DFT results

With transition-state theory on r2SCAN+rVV10, we obtain for the reaction O-Nb(OEt)4* + H2O → O-Nb(OH)(OEt)3* + EtOH (co-reactant's ligand exchange; following O-H* + Nb(OEt)5 → O-Nb(OEt)4* + EtOH; the grafted Nb is bonded to one O and one OH of the surface) on hydroxylated α-cristobalite SiO2(101) (single silanols, 4.9 OH/nm²) (1.63 nm² cell) (remark: this method missed its lab check on barriers; the products lie above the transition state) a log_10 k(100 °C) for barrier crossing by the adsorbed reactant (k in s⁻¹) of 10.2, a log_10 k(200 °C) for barrier crossing by the adsorbed reactant (k in s⁻¹) of 10.7, a log_10 k(300 °C) for barrier crossing by the adsorbed reactant (k in s⁻¹) of 11.0 and a log_10 k(400 °C) for barrier crossing by the adsorbed reactant (k in s⁻¹) of 11.2.